Computed values

formula, space group, method, result
Sr4GaGe3, Pmm2, r2SCAN, unscreened Drude plasma frequency ħω_p 2.23 eV; lowest bare plasma energy over all polarisations 0.51 eV; lowest plasmon energy ħω_pl 11.86 eV; total solar absorptance of an opaque surface 60 %; T_lum (film thickness 10 nm) 30 %; hyperbolic bandwidth 0.37 eV
MgGaAlTeSe3, "P1, no. 1", HSE06, calculated Eg 2.85 eV
Ca2ScPt2, C2/c, r2SCAN, principal EFG component Vzz at the Ca site -2.24 ×10²¹ V/m²; calcium electric field gradient (EFG) asymmetry parameter 0.75; Ca NQCC (absolute value) 2.21 MHz; highest nuclear quadrupole resonance frequency of calcium 0.445 MHz; principal EFG component Vzz at the Sc site -5.04 ×10²¹ V/m²; scandium electric field gradient (EFG) asymmetry parameter 0.79
Mg8PbBi6, "R-3, no. 148", r2SCAN+rVV10, E above hull 1 meV per atom; E_coh 2.47 eV per atom; mass per unit volume 6.41 g/cm³; ΔEf with SOC -0.244 eV per atom